DFT results

| crystal | space group | case | method | remark | result |
|---|---|---|---|---|---|
| one Cu atom on free-standing monolayer 1H-MoS2 with one S vacancy in the upper face, at 4% biaxial tension | - | - | rev-vdW-DF2 on r²SCAN+rVV10 geometries | the same calculation in r2SCAN+rVV10 missed its lab check | binding energy (at its deepest site, against the free atom, positive if bound) 3.21 eV; energy relative to an adatom on the pristine sheet (at its deepest site) -1.50 eV |
| amorphous In-Ga oxide (In:Ga = 3:1) | - | In atom (with a share of the trapped electrons; neighbours O at 2.07, 2.22, 2.23 and 2.34 Å; H at 1.70 Å; nearest metal Ga at 2.88 Å; 1.7 Å from the defect) at an O vacancy holding one H (charge -1; as H on metal; the missing O was bonded to 4 In; nearest metals Ga at 1.6 Å, In at 2.2 Å, In at 2.3 Å, In at 2.6 Å and In at 3.7 Å) | DFT (r2SCAN) | a learned potential made the glass; it may ionize in a larger cell; metals trap two of the electrons, and in HSE06 such forms are almost never as stable as charge +1 | gain of s electrons in the atom's sphere (relative to the same atom without the defect) 0.08 |
| breaking of the silicon–silicon bond in Si(OH)3-SiH3 (a molecular model of silicon) by HF together with HCl in water | - | 3 further explicit waters, etchant at 1 mol/L, its parts already together, associative path | B3LYP-D4/C-PCM | this method missed its lab check | Gibbs energy rise at 25 °C (between the two points that set ωB97M-V's barrier) 107.6 kJ/mol |
| B-tantala | - | substitutional antimony impurity at the tantalum site | DD-RSH-CAM | - | emission width at 300 K (electron capture at charge +1) 0.79 eV |
| hydroxylated monoclinic ZrO2(-111), with 4.5 bridging OH per nm² | - | band of the rock of CH3 bonded to Si (mixed with the antisymmetric Si-C stretch of CH3 bonded to Si; the 2nd highest in wavenumber of 3 such; 2 modes per cell) at the reacting site after the step O-H* + SiMe3(NMe2) → O-SiMe3* + HNMe2, 1.3 nm² cell | r²SCAN+rVV10 | not checked against measurements; the product may have lower forms | infrared intensity (per cell, field normal to the surface) 0.0 km/mol |
| silicon (100) surface in the 2×1 reconstruction with one hydrogen atom at each end of every dimer | - | etch step (*Si)2(*SiH)CH + F2(g) → (*Si)2CHF + *SiHF (F2 breaking the C-Si dimer bond; C in place of the reacting Si atom), 1.18 nm² cell | HSE06-D3(BJ)//r²SCAN+rVV10 | not checked against measurements; the product probably lies well above its usual form | reaction energy (from the separated reactants to the product) -6.18 eV |
| the reactant complex of the gas-phase oxidative addition Pt(CH3)2(CO) + NH3 → PtH(CH3)2(NH2)(CO) | - | singlet | ωB97X-D3(BJ) | - | entropy at 298 K and 1 bar relative to the separated reactants -149.0 J/(mol K); total Hirshfeld charge on the first reactant's atoms -0.23 e |
| amorphous indium gallium zinc oxide with an atomic ratio of In:Ga:Zn = 5:1:3 | - | O atom (bonded to 3 In and 1 Zn; 2.98 Å from the defect) at an O vacancy holding one H (charge +1; as H on metal; the missing O was bonded to 2 In, 1 Ga and 1 Zn; nearest metals In at 2.0 Å, In at 2.2 Å, Zn at 2.5 Å, Ga at 2.8 Å and Zn at 3.6 Å) | DFT (r2SCAN) | such values missed their lab check; a learned potential made the glass; the structure isn't a minimum in HSE06; the sign means little, as η is near 1 | quadrupole coupling C_Q of ¹⁷O -1.40 MHz; field-gradient asymmetry η 0.98 |
| gas-phase reaction GaHI2 → GaHI + I | - | - | r²SCAN-D4//PBE0-D3(BJ) | not checked against measurements | bond dissociation enthalpy at 298 K 285.5 kJ/mol |
| oxygen vacancy in amorphous indium–gallium–zinc oxide (In:Ga:Zn atomic ratio 1:1:4) | - | mean over samples | HSE06 (relaxed in HSE06) + transition-state theory with r²SCAN prefactors | a learned potential made the glass; not checked against measurements | log10 of the defect's diffusivity in cm²/s (at 100 °C, Fermi level at the conduction band minimum, with trapping at charge 0) -21.9; log10 of the defect's diffusivity in cm²/s (at 200 °C, Fermi level at the conduction band minimum, with trapping at charge 0) -17.4; log10 of the defect's diffusivity in cm²/s (at 300 °C, Fermi level at the conduction band minimum, with trapping at charge 0) -14.6; log10 of the defect's diffusivity in cm²/s (at 400 °C, Fermi level at the conduction band minimum, with trapping at charge 0) -12.5 |
| interstitial H in amorphous In-Ga-Zn-O with an In:Ga:Zn atomic ratio of 10:1:1 | - | charge +1, as a hydroxyl whose O is bonded to Zn at 2.00 Å, In at 2.24 Å, In at 2.32 Å, with the next O 1.79 Å from H | DFT (r2SCAN) | a learned potential made the glass; this method's wavenumbers just missed their lab check | harmonic O-H stretch wavenumber 3203 cm-1; O-H bond length 0.990 Å; Bader charge of H 0.62 e |
| α-aluminum oxide | - | substitutional germanium impurity at the aluminum site neighboring the hydrogen interstitial, charge +1, spin 1/2, about C1 symmetry, nucleus: O with 3 Al at 1.87 to 1.94 Å and 1 Ge at 2.14 Å, 2.14 Å from the atom with the most spin | hybrid DFT (HSE06) | this charge is never the stable one | principal ¹⁷O hyperfine value (smallest in size) -63.3 MHz; principal ¹⁷O hyperfine value (middle in size) -63.4 MHz; principal ¹⁷O hyperfine value (largest in size) -104 MHz; core-polarization part of the isotropic ¹⁷O hyperfine coupling 10.1 MHz |
| a-InGaO (In:Ga = 1:1) | - | O atom (bonded to 4 In; 3.66 Å from the defect) at an O vacancy holding two H (charge +2; as one H on metal and a hydroxyl; the missing O was bonded to 2 In and 1 Ga; nearest metals Ga at 1.9 Å, In at 2.3 Å, In at 2.3 Å, Ga at 3.6 Å and In at 3.7 Å) | DFT (r2SCAN) | such values missed their lab check; a learned potential made the glass | quadrupole coupling C_Q of ¹⁷O -3.26 MHz; field-gradient asymmetry η 0.58 |
| SrSn3 | R-3m | r2SCAN structure | r²SCAN + spin-orbit coupling | - | product ρλ of resistivity and mean free path (constant mean free path, along a) 30.0 ×10⁻¹⁶ Ω m²; product ρλ of resistivity and mean free path (constant mean free path, along c) 27.9 ×10⁻¹⁶ Ω m²; product ρλ of resistivity and mean free path (constant mean free path, from the conductivity's mean over directions) 29.3 ×10⁻¹⁶ Ω m² |
| rutile SnO2 | P42/mnm | Mn on Sn's site | r²SCAN with HSE06 band edges | a further charge may be stable; this method missed its lab check | only stable charge 0.00 e |
| breaking of the Si-O bond in a cluster model of SiO2, Si(OH)3-OSiH3, on reaction with HF2⁻ in the aqueous phase | - | 3 further explicit waters, etchant at 1 mol/L, associative path | ωB97M-V/C-PCM//B3LYP-D4 | this method missed its lab check | Gibbs energy barrier at 25 °C (largest rise from the reactants or any minimum reached first) 46.0 kJ/mol; log10 of the Eyring rate per bond in s⁻¹ (25 °C, 1 mol/L of etchant) 4.7 |
| the reaction Ru(CH2CHCH2)2(cod)* + O* → Ru(CH2CHCH2)2* + cyclo[CH(O)CH2CH2CHCHCH2CH2CH]* on Ru(0001) | - | cod: 1,5-cyclooctadiene | r²SCAN+rVV10//rev-vdW-DF2 | the same calculation in rev-vdW-DF2 missed its lab check; only an estimate, as no saddle converged | activation barrier from the separately adsorbed reactants 2.08 eV |
| polar orthorhombic (Pca21) Hf0.5Zr0.5O2 with Ti on 25% of the cation sites | - | stress-free, one quasi-random Hf12Zr12Ti8O64 cell, single domain, axis 1 the long one and 3 along the polarization as counted from fluorite | r²SCAN+rVV10 | not checked against measurements | elastic constant C44 81 GPa; elastic constant C55 58 GPa; elastic constant C66 111 GPa |
| interstitial H in amorphous In-Ga-Zn-O with an In:Ga:Zn atomic ratio of 1:3:6 | - | charge +1, as a hydroxyl whose O is bonded to Ga at 1.89 Å, Zn at 2.00 Å, with the next O 2.17 Å from H | DFT (r2SCAN) | a learned potential made the glass; this method's wavenumbers just missed their lab check | harmonic O-H stretch wavenumber 3664 cm-1; O-H bond length 0.969 Å; Bader charge of H 0.58 e |
| low-density amorphous InGaZnO4 (5.53 g/cm³) | - | O atom (bonded to 2 In and 2 Zn at 1.98 to 2.20 Å), defect-free, quenched sample 7 | r²SCAN with semicore states | such values missed their lab check; a learned potential made the glass | quadrupole coupling C_Q of ¹⁷O 1.26 MHz |
| uncovered (111) face of copper | - | C atom (in C2H5Zn; bonded to 2 H, C and Zn) of reacted ZnEt2 (split into C2H5Zn (on Cu) and C2H5 (on Cu)), coverage 0.67 per nm² | PBEsol ΔSCF on r²SCAN+rVV10 geometries | not checked against measurements; other products may be lower | core-level C 1s binding-energy shift (relative to C bonded to 2 H, C and Zn in gaseous ZnEt2, after adding the adsorbate-free surface's work function) -1.37 eV |
| bare monoclinic HfO2(-111) | - | B atom (bonded to 4 H and B; one of 2 alike) of intact adsorbed B2H6, coverage 0.76 per nm² | PBEsol ΔSCF on r²SCAN+rVV10 geometries | its lab check passed, but had no case like this; at best metastable, as a reacted form is lower | core-level B 1s binding energy (from the vacuum level of the adsorbate-free surface, calibrated to one measured line) 196.14 eV |
| isolated system of one neutral krypton atom and one neutral palladium atom | - | lowest electronic state found, head-on collision, by centre-of-mass energy | scalar-relativistic ωB97M-V | not checked against measurements | distance of closest approach (at 1000 eV) 0.658 Å; distance of closest approach (at 3000 eV) 0.4683 Å |
| the aqueous equilibrium [Mn(H2O)6]²⁺ + C6H5O7³⁻ ⇌ [Mn(C6H5O7)(H2O)4]⁻ + 2 H2O | - | ligand, in any protonation state: citrate | r²SCAN-D4/SMD//B3LYP-D4 with 12 explicit outer waters | the same calculation in ωB97M-V/SMD missed its lab check; the method's mean absolute error on like measurements is 1.9 log units | log10 of the binding constant at 25 °C 11.2 |